Computed values

Compound & Space group & Method & Result \\
\hline
intermetallic ScHfZrRh & P4mm & r²SCAN & unscreened free-carrier plasma energy ħω_p 3.86 eV; lowest bare plasma energy over all polarisations 3.22 eV; lowest plasmon energy 9.00 eV; LSPR quality factor −ε′/ε″ (λ = 633 nm) 0.12; solar absorptance of an opaque sample 41 %; light transmittance τv of a 10 nm layer 26 % \\
intermetallic Ti2Be17 & R-3m & r²SCAN & unscreened free-carrier plasma energy ħω_p 3.93 eV; lowest plasmon energy 19.41 eV; LSPR quality factor −ε′/ε″ (λ = 633 nm) 0.00; solar absorptance of an opaque sample 44 %; light transmittance τv of a 10 nm layer 26 %; hyperbolic bandwidth 0.00 eV \\
intermetallic Sc2NiAl8 & P4/mmm & r²SCAN & unscreened free-carrier plasma energy ħω_p 4.86 eV; lowest bare plasma energy over all polarisations 3.04 eV; lowest plasmon energy 15.96 eV; solar absorptance of an opaque sample 42 %; light transmittance τv of a 10 nm layer 15 %; hyperbolic bandwidth 0.00 eV \\
intermetallic La2Au3Ga5 & Ibam & r²SCAN & unscreened free-carrier plasma energy ħω_p 4.01 eV; lowest bare plasma energy over all polarisations 3.63 eV; lowest plasmon energy 13.34 eV; LSPR quality factor −ε′/ε″ (λ = 633 nm) 0.08; solar absorptance of an opaque sample 40 %; light transmittance τv of a 10 nm layer 26 % \\
intermetallic ScZr4Pd5 & P4/mmm & r²SCAN & unscreened free-carrier plasma energy ħω_p 5.22 eV; lowest bare plasma energy over all polarisations 4.31 eV; lowest plasmon energy 11.31 eV; LSPR quality factor −ε′/ε″ (λ = 633 nm) 1.3; solar absorptance of an opaque sample 34 %; light transmittance τv of a 10 nm layer 55 % \\
L10 PdPt & P4/mmm & r²SCAN & unscreened free-carrier plasma energy ħω_p 7.66 eV; lowest bare plasma energy over all polarisations 7.39 eV; LSPR quality factor −ε′/ε″ (λ = 633 nm) 1.1; solar absorptance of an opaque sample 21 %; light transmittance τv of a 10 nm layer 19 %; hyperbolic bandwidth 0.00 eV \\
intermetallic Sc6Ru5Zn & Immm & r²SCAN & unscreened free-carrier plasma energy ħω_p 4.81 eV; lowest bare plasma energy over all polarisations 4.72 eV; lowest plasmon energy 11.55 eV; solar absorptance of an opaque sample 42 %; light transmittance τv of a 10 nm layer 33 %; hyperbolic bandwidth 0.00 eV \\
Sr2Au4Zn3In & P-4m2 & r²SCAN & unscreened free-carrier plasma energy ħω_p 4.99 eV; lowest bare plasma energy over all polarisations 3.81 eV; lowest plasmon energy 8.40 eV; LSPR quality factor −ε′/ε″ (λ = 633 nm) 0.94; solar absorptance of an opaque sample 26 %; light transmittance τv of a 10 nm layer 29 % \\
intermetallic In2Sn4Bi & Cmmm & r²SCAN & unscreened free-carrier plasma energy ħω_p 7.48 eV; lowest bare plasma energy over all polarisations 5.43 eV; lowest plasmon energy 12.38 eV; LSPR quality factor −ε′/ε″ (λ = 633 nm) 1.7; solar absorptance of an opaque sample 15 %; light transmittance τv of a 10 nm layer 12 % \\
intermetallic HfIrPtZn & I-4m2 & r²SCAN & unscreened free-carrier plasma energy ħω_p 5.74 eV; lowest bare plasma energy over all polarisations 3.44 eV; lowest plasmon energy 15.30 eV; solar absorptance of an opaque sample 43 %; light transmittance τv of a 10 nm layer 21 %; hyperbolic bandwidth 0.62 eV \\
lanthanum palladium copper germanide (LaPdCuGe2) & I-4m2 & r²SCAN & unscreened free-carrier plasma energy ħω_p 5.40 eV; lowest bare plasma energy over all polarisations 4.84 eV; lowest plasmon energy 14.27 eV; solar absorptance of an opaque sample 46 %; light transmittance τv of a 10 nm layer 35 %; hyperbolic bandwidth 0.00 eV \\
titanium molybdenum carbide (Ti3MoC4) & I4/mmm & r²SCAN & unscreened free-carrier plasma energy ħω_p 4.78 eV; lowest bare plasma energy over all polarisations 3.52 eV; lowest plasmon energy 12.44 eV; solar absorptance of an opaque sample 48 %; light transmittance τv of a 10 nm layer 30 %; hyperbolic bandwidth 0.00 eV \\
intermetallic Pd3Cu & Pm-3m & r²SCAN & unscreened free-carrier plasma energy ħω_p 6.83 eV; lowest plasmon energy 7.83 eV; LSPR quality factor −ε′/ε″ (λ = 633 nm) 0.71; solar absorptance of an opaque sample 27 %; light transmittance τv of a 10 nm layer 23 %; absorptive part ε2 of the interband dielectric function averaged from 800 to 2500 nm 36 \\
lanthanum palladium platinum arsenide (La2Pd3PtAs4) & P-4m2 & r²SCAN & unscreened free-carrier plasma energy ħω_p 3.88 eV; lowest bare plasma energy over all polarisations 2.76 eV; lowest plasmon energy 13.41 eV; solar absorptance of an opaque sample 46 %; light transmittance τv of a 10 nm layer 31 %; hyperbolic bandwidth 0.00 eV \\
CF3La6N2 & C2/m & r²SCAN & unscreened free-carrier plasma energy ħω_p 3.49 eV; lowest bare plasma energy over all polarisations 2.32 eV; lowest plasmon energy 11.61 eV; LSPR quality factor −ε′/ε″ (λ = 633 nm) 0.72; solar absorptance of an opaque sample 45 %; light transmittance τv of a 10 nm layer 69 % \\
intermetallic Ca4Cd3In & I4/mmm & r²SCAN & unscreened free-carrier plasma energy ħω_p 5.34 eV; lowest bare plasma energy over all polarisations 5.20 eV; lowest plasmon energy 10.17 eV; LSPR quality factor −ε′/ε″ (λ = 633 nm) 0.23; solar absorptance of an opaque sample 32 %; light transmittance τv of a 10 nm layer 35 % \\
ordered Ga0.2Al0.8 & I4/mmm & r²SCAN & unscreened free-carrier plasma energy ħω_p 11.66 eV; lowest bare plasma energy over all polarisations 11.50 eV; lowest plasmon energy 15.30 eV; LSPR quality factor −ε′/ε″ (λ = 633 nm) 1.8; solar absorptance of an opaque sample 9 %; light transmittance τv of a 10 nm layer 7 % \\
lanthanum copper zinc silicide (La2CuZn4Si3) & P-4m2 & r²SCAN & unscreened free-carrier plasma energy ħω_p 2.88 eV; lowest bare plasma energy over all polarisations 1.65 eV; lowest plasmon energy 14.20 eV; solar absorptance of an opaque sample 45 %; light transmittance τv of a 10 nm layer 19 %; hyperbolic bandwidth 0.00 eV \\
intermetallic Y3Cu8Zn3 & Immm & r²SCAN & unscreened free-carrier plasma energy ħω_p 4.24 eV; lowest bare plasma energy over all polarisations 3.84 eV; lowest plasmon energy 12.83 eV; LSPR quality factor −ε′/ε″ (λ = 633 nm) 0.90; solar absorptance of an opaque sample 30 %; light transmittance τv of a 10 nm layer 31 % \\
intermetallic Ba2SrMg3 & P4/mmm & r²SCAN & unscreened free-carrier plasma energy ħω_p 3.70 eV; lowest bare plasma energy over all polarisations 3.38 eV; lowest plasmon energy 7.67 eV; LSPR quality factor −ε′/ε″ (λ = 633 nm) 0.22; solar absorptance of an opaque sample 39 %; light transmittance τv of a 10 nm layer 36 % \\
rhodium indium tin selenide (Rh3InSnSe2) & R-3m & r²SCAN & unscreened free-carrier plasma energy ħω_p 1.74 eV; lowest bare plasma energy over all polarisations 1.67 eV; lowest plasmon energy 14.50 eV; solar absorptance of an opaque sample 49 %; light transmittance τv of a 10 nm layer 32 %; hyperbolic bandwidth 0.00 eV \\
intermetallic MgPd2 & C2/m & r²SCAN & unscreened free-carrier plasma energy ħω_p 5.03 eV; lowest bare plasma energy over all polarisations 4.77 eV; LSPR quality factor −ε′/ε″ (λ = 633 nm) 0.37; solar absorptance of an opaque sample 37 %; light transmittance τv of a 10 nm layer 25 %; hyperbolic bandwidth 0.00 eV \\
intermetallic ZrTaIr2 & Amm2 & r²SCAN & unscreened free-carrier plasma energy ħω_p 4.34 eV; lowest bare plasma energy over all polarisations 2.95 eV; lowest plasmon energy 14.15 eV; solar absorptance of an opaque sample 45 %; light transmittance τv of a 10 nm layer 19 %; hyperbolic bandwidth 0.00 eV \\
CS3Sc8Te3 & R-3m & r²SCAN & unscreened free-carrier plasma energy ħω_p 2.35 eV; lowest bare plasma energy over all polarisations 1.44 eV; lowest plasmon energy 17.18 eV; solar absorptance of an opaque sample 56 %; light transmittance τv of a 10 nm layer 49 %; hyperbolic bandwidth 0.00 eV \\
Pd3Bi & Pmma & r²SCAN & unscreened free-carrier plasma energy ħω_p 3.52 eV; lowest bare plasma energy over all polarisations 3.06 eV; LSPR quality factor −ε′/ε″ (λ = 633 nm) 0.31; solar absorptance of an opaque sample 36 %; light transmittance τv of a 10 nm layer 23 %; absorptive part ε2 of the interband dielectric function averaged from 800 to 2500 nm 52 \\
intermetallic MoRh2Pd & Pmmn & r²SCAN & unscreened free-carrier plasma energy ħω_p 3.95 eV; lowest bare plasma energy over all polarisations 3.08 eV; lowest plasmon energy 9.72 eV; solar absorptance of an opaque sample 33 %; light transmittance τv of a 10 nm layer 7 %; hyperbolic bandwidth 0.00 eV \\
intermetallic Y3Mg4Au4 & Immm & r²SCAN & unscreened free-carrier plasma energy ħω_p 4.08 eV; lowest bare plasma energy over all polarisations 3.59 eV; lowest plasmon energy 11.41 eV; LSPR quality factor −ε′/ε″ (λ = 633 nm) 0.56; solar absorptance of an opaque sample 33 %; light transmittance τv of a 10 nm layer 29 % \\
manganese iron tin nitride (Mn6FeSnN2) & P4/mmm & r²SCAN & unscreened free-carrier plasma energy ħω_p 3.12 eV; lowest bare plasma energy over all polarisations 3.01 eV; lowest plasmon energy 15.20 eV; solar absorptance of an opaque sample 48 %; light transmittance τv of a 10 nm layer 29 %; hyperbolic bandwidth 0.00 eV \\
Hf4AuC2N & R-3m & r²SCAN & unscreened free-carrier plasma energy ħω_p 4.21 eV; lowest bare plasma energy over all polarisations 2.89 eV; lowest plasmon energy 16.09 eV; LSPR quality factor −ε′/ε″ (λ = 633 nm) 0.03; solar absorptance of an opaque sample 46 %; light transmittance τv of a 10 nm layer 37 % \\
Ti3Au2Al & P4/mmm & r²SCAN & unscreened free-carrier plasma energy ħω_p 4.61 eV; lowest bare plasma energy over all polarisations 3.00 eV; lowest plasmon energy 12.85 eV; solar absorptance of an opaque sample 42 %; light transmittance τv of a 10 nm layer 25 %; hyperbolic bandwidth 0.00 eV \\
ZrNi2Au & I-4m2 & r²SCAN & unscreened free-carrier plasma energy ħω_p 4.19 eV; lowest bare plasma energy over all polarisations 3.35 eV; lowest plasmon energy 12.91 eV; onset of interband transitions 0.61 eV; solar absorptance of an opaque sample 46 %; light transmittance τv of a 10 nm layer 13 % \\
scandium tin germanide (Sc6Sn2Ge) & P-62m & r²SCAN & unscreened free-carrier plasma energy ħω_p 1.64 eV; lowest bare plasma energy over all polarisations 1.10 eV; lowest plasmon energy 14.51 eV; solar absorptance of an opaque sample 53 %; light transmittance τv of a 10 nm layer 27 %; hyperbolic bandwidth 0.00 eV \\